Calculations on the aqueous cleavage of the Ge-Si bond of GeH2-Si on an edge of a ten-atom cage cut from silicon and capped with H, as on a (100) face, with Si elsewhere (a cluster model of SiGe) by OH⁻ (3 extra explicit H2O, [etchant] = 1 M, direct route, no adduct) with LC-ωPBE-D3(BJ)/SMD//B3LYP-D4 (remark: this method missed its lab check; the change with temperature is unreliable; ωB97M-V's barriers for Ge and SiGe are far above those from measured etch rates) yield a log10 of the Eyring rate per bond in s⁻¹ (80 °C, 1 mol/L of etchant) of -8.2.
Calculations on the aqueous cleavage of the Si-Si bond of SiH-Si at a corner of a ten-atom cage cut from silicon and capped with H, as on a (111) face (a cluster model of silicon) by water (helped by NH3) (3 extra explicit H2O, [etchant] = 1 M, direct route, no adduct) with ωB97M-V/C-PCM//B3LYP-D4 (remark: this method missed its lab check; the change with temperature is unreliable) yield a log10 of the Eyring rate per bond in s⁻¹ (80 °C, 1 mol/L of etchant) of -2.1.
Calculations on the aqueous cleavage of the Si-O bond of SiF3-OSi(OH)3 (a cluster model of SiO2) by OH⁻ (1 further explicit water, etchant at 1 mol/L, associative path) with PBE0-D3(BJ)/SMD//B3LYP-D4 (remark: this method missed its lab check; the change with temperature is unreliable; with so few waters the barrier may be far off) yield a log10 of the Eyring rate per bond in s⁻¹ (80 °C, 1 mol/L of etchant) of -0.4.
With DLPNO-CCSD(T)/CBS//B3LYP-D4 plus ωB97M-V/SMD solvation, we obtain for Si–Si bond rupture in aqueous medium with F⁻ as the etching species (silicon represented by the cluster SiH(SiH3)2–SiH3) (1 M etchant, no further explicit water, associative path) (remark: this method missed its lab check; the change with temperature is unreliable; rough, as its top isn't a saddle; with so few waters the barrier may be far off) a log10 of the Eyring rate per bond in s⁻¹ (80 °C, 1 mol/L of etchant) of 3.7.
With r2SCAN-D4/SMD//B3LYP-D4, we obtain for the aqueous cleavage of the Si-O bond of Si-OH at a corner of the cage Si4O6, whose other corners bear H (a cluster model of SiO2) by OH⁻ (associative attack at 1 molar etchant, with 3 more water molecules included explicitly) (remark: this method missed its lab check; the change with temperature is unreliable) a log10 of the Eyring rate per bond in s⁻¹ (80 °C, 1 mol/L of etchant) of 3.9.
Calculations on water-induced Al–P bond scission in aqueous Al(OH)2(H2O)-PH2 (a molecular model of AlP) (hydrolysis in pure H₂O, 3 explicit waters in addition to the reactants) with ωB97M-V/C-PCM//B3LYP-D4 (remark: this method missed its lab check; the change with temperature is unreliable; the metal has fewer neighbors than in many solids, so may react far more easily than its film; the metal may hold too few waters; ωB97M-V's barriers on metals are below measured ones) yield a log10 of the Eyring rate per bond in s⁻¹ (80 °C, in pure water) of 4.5 and a log10 of the Eyring rate per bond in s⁻¹ (160 °C, in pure water) of 6.0.
With LC-ωPBE-D3(BJ)/SMD//B3LYP-D4, we obtain for HF-mediated In–P bond scission in the InP model cluster In(OH)2(H2O)-PH2 in water (no additional explicit waters, 1 M etchant, path with the incoming group binding the metal first) (remark: this method missed its lab check; the metal has fewer neighbors than in many solids, so may react far more easily than its film; the metal may hold too few waters; ωB97M-V's barriers on metals are below measured ones) a log10 of the Eyring rate per bond in s⁻¹ (25 °C, 1 mol/L of etchant) of -3.2.
Calculations on the NH3-assisted reaction of H2O with Si(SiH3)2(OH)-H (Si cluster model) that breaks the Si–H bond in aqueous solution (associative attack at 1 molar etchant, with 3 more water molecules included explicitly) with r2SCAN-D4/SMD//B3LYP-D4 (remark: this method missed its lab check; the change with temperature is unreliable; rough, as its top isn't a saddle) yield a log10 of the Eyring rate per bond in s⁻¹ (80 °C, 1 mol/L of etchant) of 2.5.
With LC-ωPBE-D3(BJ)/SMD//B3LYP-D4, we obtain for Si–N bond cleavage in the silicon nitride cluster model Si(NHSiH3)F2-NHSiH3 by F⁻ with NH4⁺ in aqueous solution (extra explicit H2O: 3, etchant: 1 mol/L, preassociated, mechanism: associative) (remark: this method missed its lab check; the change with temperature is unreliable; a lower path may exist; ωB97M-V's Si-N barriers are far below those from measured etch rates) a log10 of the Eyring rate per bond in s⁻¹ (80 °C, 1 mol/L of preassociated etchant) of 4.3.
Calculations on the cleavage of the Sc–O bond by H2O2 (O–O bond retained) in water for the Sc(OH)2(H2O)-OSc(OH)2(H2O) cluster model of Sc2O3 (3 additional explicit water molecules, 1 M etchant, pathway in which the metal first binds the incoming group) with ωB97M-V/C-PCM//B3LYP-D4 (remark: this method missed its lab check; the change with temperature is unreliable; the metal has fewer neighbors than in many solids, so may react far more easily than its film; the metal may hold too few waters; ωB97M-V's barriers on metals are below measured ones; forms with a further bridge, which can be much lower, were left out) yield a log10 of the Eyring rate per bond in s⁻¹ (80 °C, 1 mol/L of etchant) of 6.4.
With LC-ωPBE-D3(BJ)/SMD//B3LYP-D4, we obtain for the aqueous cleavage of the Si-O bond of Si(OH)3-OB(OH)2 (a cluster model of borosilicate glass) by OH⁻ with N(CH3)4⁺ (extra explicit H2O: 3, etchant: 1 mol/L, preassociated, mechanism: associative) (remark: this method missed its lab check; the change with temperature is unreliable) a log10 of the Eyring rate per bond in s⁻¹ (80 °C, 1 mol/L of preassociated etchant) of 4.2.
With LC-ωPBE-D3(BJ)/SMD//B3LYP-D4, we obtain for the oxidation of the Si-Si bond in the silicon cluster model SiF3-SiH3 by aqueous H2O2/HF (stepwise oxidation mechanism, with 3 additional explicit waters, etchant as a preformed complex at 1 M) (remark: this method missed its lab check; the change with temperature is unreliable) a log10 of the Eyring rate per bond in s⁻¹ (80 °C, 1 mol/L of preassociated etchant) of -0.7.
With ωB97M-V/C-PCM//B3LYP-D4, we obtain for the aqueous cleavage of the Si-H bond of Si(CH3)3-H (a cluster model of hydrogen-rich SiC or SiCO) by HF (3 extra explicit H2O, [etchant] = 1 M, direct route, no adduct) (remark: this method missed its lab check; the change with temperature is unreliable) a log10 of the Eyring rate per bond in s⁻¹ (80 °C, 1 mol/L of etchant) of -9.6.
Calculations on the aqueous cleavage of the Si-N bond of Si(NHSiH3)F2-NHSiH3 (a cluster model of silicon nitride) by HF with HCl (3 further explicit waters, etchant at 1 mol/L, its parts already together, associative path) with LC-ωPBE-D3(BJ)/SMD//B3LYP-D4 (remark: this method missed its lab check; the change with temperature is unreliable; ωB97M-V's Si-N barriers are far below those from measured etch rates) yield a log10 of the Eyring rate per bond in s⁻¹ (80 °C, 1 mol/L of preassociated etchant) of 4.0.
Calculations on the aqueous cleavage of the Ga-N bond of GaF2(H2O)-NHGa(OH)2(H2O) (a cluster model of GaN) by acid hydrolysis with H3O⁺ (3 further explicit waters, etchant at 1 mol/L, hydrolysis) with r2SCAN-D4/SMD//B3LYP-D4 (remark: this method missed its lab check; the change with temperature is unreliable; the metal has fewer neighbors than in many solids, so may react far more easily than its film; the metal may hold too few waters; ωB97M-V's barriers on metals are below measured ones; forms with a further bridge, which can be much lower, were left out) yield a log10 of the Eyring rate per bond in s⁻¹ (80 °C, 1 mol/L of etchant) of 1.3 and a log10 of the Eyring rate per bond in s⁻¹ (160 °C, 1 mol/L of etchant) of 3.3.
Calculations on the reaction GeH2(GeH3)-GeH3 + HF2⁻ (Ge-Ge cleavage, aqueous, Ge cluster model) (2 extra explicit H2O, [etchant] = 1 M, direct route, no adduct) with LC-ωPBE-D3(BJ)/SMD//B3LYP-D4 (remark: this method missed its lab check; the change with temperature is unreliable; a lower path may exist; ωB97M-V's barriers for Ge and SiGe are far above those from measured etch rates) yield a log10 of the Eyring rate per bond in s⁻¹ (80 °C, 1 mol/L of etchant) of -12.5.
Calculations on the oxidation by aqueous H2O2 plus HCl of the Si-Si back bond of Si(OH)F-Si on an edge of an H-capped Si10 cluster ((100) model) (stepwise oxidation mechanism, with 3 additional explicit waters, etchant as a preformed complex at 1 M) with LC-ωPBE-D3(BJ)/SMD//B3LYP-D4 (remark: this method missed its lab check; the change with temperature is unreliable) yield a log10 of the Eyring rate per bond in s⁻¹ (80 °C, 1 mol/L of preassociated etchant) of -1.4.
With r2SCAN-D4/SMD//B3LYP-D4, we obtain for Ge-H oxidation of GeH3-H by H2SO5(aq) (concerted oxidation pathway, 3 extra explicit waters, 1 mol L⁻¹ pre-associated etchant) (remark: this method missed its lab check; the change with temperature is unreliable; B3LYP-D4 and ωB97M-V disagree, so the saddle may be misplaced; ωB97M-V's barriers for Ge and SiGe are far above those from measured etch rates) a log10 of the Eyring rate per bond in s⁻¹ (80 °C, 1 mol/L of preassociated etchant) of 2.1 and a log10 of the Eyring rate per bond in s⁻¹ (130 °C, 1 mol/L of preassociated etchant) of 2.6.
Calculations on the aqueous cleavage of the Ti-N bond of Ti(OH)3-NHTi(OH)3 (a cluster model of the oxidised surface of a nitride of Ti) by NH3 (3 further explicit waters, etchant at 1 mol/L, a path on which the metal first binds the new group) with ωB97M-V/C-PCM//B3LYP-D4 (remark: this method missed its lab check; the change with temperature is unreliable; the metal has fewer neighbors than in many solids, so may react far more easily than its film; the metal may hold too few waters; ωB97M-V's barriers on metals are below measured ones; forms with a further bridge, which can be much lower, were left out) yield a log10 of the Eyring rate per bond in s⁻¹ (80 °C, 1 mol/L of etchant) of 9.7.
Calculations on Si(SiH3)3-Cl + HF2⁻ (Si-Cl cleavage in water, cluster model of halogen-etched Si) (1 M etchant, no further explicit water, associative path) with LC-ωPBE-D3(BJ)/SMD//B3LYP-D4 (remark: this method missed its lab check; the change with temperature is unreliable; rough, as its top isn't a saddle; with so few waters the barrier may be far off) yield a log10 of the Eyring rate per bond in s⁻¹ (80 °C, 1 mol/L of etchant) of 7.3.
With ωB97M-V/C-PCM//B3LYP-D4, we obtain for the aqueous cleavage of the Si-N bond of Si(OH)3-NHSiF3 (a cluster model of silicon nitride) by OH⁻ (3 further explicit waters, etchant at 1 mol/L, associative path) (remark: this method missed its lab check; the change with temperature is unreliable; ωB97M-V's Si-N barriers are far below those from measured etch rates) a log10 of the Eyring rate per bond in s⁻¹ (80 °C, 1 mol/L of etchant) of 4.0.
With LC-ωPBE-D3(BJ)/SMD//B3LYP-D4, we obtain for water-induced Sn–O bond scission in aqueous Sn(OH)3-OSn(OH)3 (a molecular model of SnO2) (hydrolysis in pure H₂O, 6 explicit waters in addition to the reactants) (remark: this method missed its lab check; the change with temperature is unreliable; a structure keeps a stray imaginary mode; the metal has fewer neighbors than in many solids, so may react far more easily than its film; the metal may hold too few waters; ωB97M-V's barriers on metals are below measured ones; forms with a further bridge, which can be much lower, were left out) a log10 of the Eyring rate per bond in s⁻¹ (80 °C, in pure water) of 4.2 and a log10 of the Eyring rate per bond in s⁻¹ (160 °C, in pure water) of 5.6.
Calculations on wet-chemical cleavage of Si(OSiH3)(SiH3)2-H at the Si-H bond by HF2⁻ together with NH4⁺ in aqueous medium, as a model of native oxide on Si (extra explicit H2O: 3, etchant: 1 mol/L, preassociated, mechanism: associative) with PBE0-D3(BJ)/SMD//B3LYP-D4 (remark: this method missed its lab check; the change with temperature is unreliable) yield a log10 of the Eyring rate per bond in s⁻¹ (80 °C, 1 mol/L of preassociated etchant) of 2.2.
Calculations on the Ge(OSiH3)(SiH3)2-SiH3 + H2O2 reaction in water (Ge–Si bond oxidation, cluster model of SiGe under native oxide) (reactants plus 3 explicit H2O, etchant conc. 1 M, multistep oxidative route) with LC-ωPBE-D3(BJ)/SMD//B3LYP-D4 (remark: this method missed its lab check; the change with temperature is unreliable; ωB97M-V's barriers for Ge and SiGe are far above those from measured etch rates) yield a log10 of the Eyring rate per bond in s⁻¹ (80 °C, 1 mol/L of etchant) of -7.2.